Task: estimate the PBEsol result for Chevrel-phase LiMo6Se8 (R-3) (+2% uniaxial strain along [1-100]).
Answer: V/N 19.8 Å^3/atom

Q: What does rev-vdW-DF2 give for Sn2Ti2SSe7 (P3m1, trigonal) (+2.4% uniaxial deformation along [11-20])?
A: The strain energy is 3.553 meV/atom and the uniaxial stress (tension positive) is 2.057 GPa.

Task: estimate the GW (G₀W₀@LDA) result for AlN (aluminum nitride) (uniaxial ε_[0001] = +2%, ε_⊥ = 0).
Answer: computed VBM–CBM gap 5.58 eV
Experiment gives unstrained AlN (adamantine, P63mc) a band gap of 6.2 eV (300 K).

Task: estimate the PBE+U result for Rb2CoAs2O7 (P-421m, tetragonal).
Answer: V/N 18.3 Å^3/atom